[RPBE//rev-vdW-DF2] the reaction N2H4* → NH2NH* + H* on Ru(0001) precovered with 2.9 tmm per nm², 1.02 nm² cell, tmm: trimethylenemethane (remark: not checked against measurements): reaction energy with each species adsorbed separately = -0.47 eV
[rev-vdW-DF2//r2SCAN+rVV10] fluorinated (-111) facet of m-HfO2 carrying 18.3 F per square nanometre, ligand transfer F* + TiCl4 → Cl* + TiFCl3, which hands Cl to a top Hf atom (originally bonded to 5 F and 3 O; already with 1 Cl in place of as many F), surface unit cell of 1.31 nm² (remark: not checked against measurements; the ligand ends on another atom; the starting surface has a lower form; the surface is metastable, as it has a lower form): ΔE_rxn from the most strongly bound state found to the separated products = 0.86 eV
[RPBE//r2SCAN+rVV10] RuAl(110) with 1.0 F per square nanometre adsorbed on its terrace, etch step *RuF3 + *F → RuF4(g) (the Ru is an adatom, and takes F from the terrace), surface unit cell of 1.00 nm² (remark: not checked against measurements; its electronic state is in doubt; r2SCAN+rVV10's magnetism here may be an artefact): ΔE_rxn before desorption of the products = 0.92 eV, reaction energy to the adsorbed product in its most stable configuration found = 0.62 eV
[RPBE//rev-vdW-DF2] reaction Zr(CH3CH(CH2)CH3)F3* + H* → ZrF3* + CH3CH(CH3)CH3* on Al-terminated D023-ZrAl3(110) (remark: this method puts whole depositions too far uphill): reaction energy with each species adsorbed separately = -0.19 eV
[r2SCAN+rVV10//rev-vdW-DF2] the reaction Si3H8* → SiH3SiH2* + SiH3* on Si-terminated Mo3Si(110) precovered with 3.7 PF3 per nm², 1.35 nm² cell (remark: not checked against measurements; the layer rearranges into a higher form than its reference, and a lower one may exist): reaction energy with each species adsorbed separately = -0.73 eV
[RPBE//rev-vdW-DF2] the reaction Ni(CH2CHCH)(Cp)* → Ni(Cp)* + CH2CHCH* on Al-terminated Ni2Al3(10-11) (remark: this method puts whole depositions too far uphill): reaction energy with each species adsorbed separately = -1.18 eV
[r2SCAN+rVV10//rev-vdW-DF2] CHCHCHC(a) → CCHCHC(a) + H(a) on the Ir(100) facet (remark: not checked against measurements): reaction energy with each species adsorbed separately = -0.32 eV
[r2SCAN+rVV10] bixbyite Y2O3(111) with a bridging hydroxyl coverage of 3.1 OH/nm², reaction O-H* + WF6 → O-WF5* + HF (first ligand exchange), surface cell area 1.94 nm² (remark: not checked against measurements; other bonds change too): E_rxn (separated products vs. separated reactants) = -2.25 eV, E(adsorbed products) − E(separated reactants), before desorption = -3.31 eV, ΔE_des of the gaseous product = 1.06 eV
[RPBE//rev-vdW-DF2] NH3(ads) → NH2(ads) + H(ads) on Mo(321) at a N(CH3)2 precoverage of 3.6 nm⁻², 1.11 nm² surface supercell (remark: not checked against measurements): reaction energy with each species adsorbed separately = -1.15 eV
[RPBE//rev-vdW-DF2] the reaction SiHCl2* → SiCl2* + H* on Rh(100) (remark: not checked against measurements): reaction energy with each species adsorbed separately = -0.86 eV
[rev-vdW-DF2//r2SCAN+rVV10] otherwise H-terminated Ge(110), reaction Cl* + H* → HCl(g) (recombinative desorption) at two top atoms that face each other across a trough (Ge-Cl and Ge-H), surface cell area 1.36 nm² (remark: not checked against measurements): ΔE to the non-interacting products (reaction energy) = 2.17 eV
[PBE0-D3(BJ) on r2SCAN+rVV10 geometries] H-containing amorphous SiOCN (11 at.% H, simulated as Si40O40N18C10H14), reaction Si-C + HBr → Si-Br + H-C of one molecule with one Si-C bond, attack at the Si of one SiO1C3 unit, 1.84 Å bond taken as typical, leaving C attached to 2 H and 2 Si at 105°, 109° and 114° to this bond (remark: the same calculation in r2SCAN+rVV10 missed its lab check on reaction energies; the glass is a bond-switching model): reaction energy ΔE referenced to the isolated molecule and the bare glass, negative if favorable = 0.70 eV
[optB88-vdW//rev-vdW-DF2] reaction Cu(cyclo[CH2CH2CHCHCH2CHCHCH])* → Cu* + cyclo[CH2CH2CHCHCH2CHCHCH]* on Al/Cu-terminated θ-CuAl2(101) (remark: this method puts whole depositions too far uphill): reaction energy with each species adsorbed separately = 0.01 eV
[RPBE//rev-vdW-DF2] reaction Co(tmeda)Cl2* + AlH3* → Co(tmeda)Cl* + AlH3Cl* on Co(0001), tmeda: tetramethylethylenediamine (remark: this method puts whole depositions too far uphill; a bond is so stretched that an adsorbate may be little more than its pieces; a pose with a barely broken bond is lower): reaction energy with each species adsorbed separately = -1.18 eV
[RPBE//rev-vdW-DF2] SiH2CH3(ads) → CH3(ads) + SiH2(ads) on NiSi(010) (Ni–Si termination, axis order b < a < c) (remark: not checked against measurements; a bond is so stretched that an adsorbate may be little more than its pieces): reaction energy with each species adsorbed separately = -0.36 eV
[r2SCAN+rVV10//rev-vdW-DF2] the reaction SiCl3I* → SiCl3* + I* on Mo/Si-terminated tetragonal MoSi2(110) (remark: not checked against measurements): reaction energy with each species adsorbed separately = -0.49 eV
[RPBE//r2SCAN+rVV10] non-crystalline Si3N4 with surface concentrations [NH2] = 4.3 nm⁻² and [NH] = 4.3 nm⁻², etch step (*N)2SiF2 + HF(g) + NH3(g) → (*N)SiF3 + *NH + NH3(g) (HF breaking the Si-N back bond, with NH3 as the proton's relay; once the site has reacted with 1 HF), at the Si atom initially bonded to two F (1.59, 1.60 Å) and two N (1.71, 1.73 Å), 1.71 Å bond cleaved, 1.16 nm² surface cell (remark: not checked against measurements; its edge-sharing tetrahedra may be unusually reactive; one patch of a glass that a learned potential made; one site of one small amorphous model; the surface is metastable, as it has a lower form): energy of reaction for infinitely separated reactants and products = -0.49 eV, reaction energy ΔEr (free reactants to adsorbed products, desorption excluded) = -0.46 eV
[RPBE//rev-vdW-DF2] reaction Ni(CH3CH(CH3)NC(CH3)NC(CH3)CH3)(iPr-amd)* → Ni(iPr-amd)* + CH3CH(CH3)NC(CH3)NC(CH3)CH3* on Al-terminated NiAl(100), iPr-amd: N,N'-diisopropylacetamidinate (remark: this method puts whole depositions too far uphill): reaction energy with each species adsorbed separately = -1.68 eV
[optB88-vdW//rev-vdW-DF2] the reaction Si3H8* → SiH3SiH2* + SiH3* on Si-terminated CoSi2(111) precovered with 1.8 PF3 per nm², 1.12 nm² cell (remark: not checked against measurements; an adsorbed state may be short-lived): reaction energy with each species adsorbed separately = -0.96 eV
[HSE06-D3(BJ)//r2SCAN+rVV10 with a CCSD(T) cluster correction] fluorine-terminated (0001) surface of α-quartz SiO2 (9.7 F atoms per nm²), etch step (*O)2SiF2 + HF(g) + H2O(g) → (*O)SiF3 + *OH + H2O(g) (HF breaking the Si-O back bond, with H2O as the proton's relay), 1.44 nm² supercell (remark: not checked against measurements; a state may be no true minimum): energy of reaction for infinitely separated reactants and products = 0.10 eV
[RPBE//rev-vdW-DF2] reaction Si3H8* → SiH3SiH2* + SiH3* on Si-terminated IrSi(011) (axes b < a < c) precovered with 4.4 PF3 per nm², 1.57 nm² surface supercell (remark: not checked against measurements; the surface itself rearranges; a bond is so stretched that an adsorbate may be little more than its pieces; an adsorbed state may be short-lived): reaction energy with each species adsorbed separately = 1.28 eV
[optB88-vdW//rev-vdW-DF2] the reaction Hf(CH3)2Cp2* → Hf(CH3)2(Cp)* + (Cp)* on Hf/N-terminated HfN(100) (remark: this method puts whole depositions too far uphill; an adsorbed state has a lower form, perhaps behind a barrier): reaction energy with each species adsorbed separately = -1.78 eV
[r2SCAN+rVV10//rev-vdW-DF2] surface reaction SiBr3CH3* → SiBr3* + CH3* on C54 TiSi2(131) (Si/Ti termination, a < b < c setting) (remark: not checked against measurements): reaction energy with each species adsorbed separately = -1.11 eV
[RPBE//rev-vdW-DF2] the reaction Hf(N(CH3)2)2(Cp)* → Hf(N(CH3)2)2* + (Cp)* on Si-terminated HfSi(210) (axes b < c < a) (remark: this method puts whole depositions too far uphill): reaction energy with each species adsorbed separately = 0.62 eV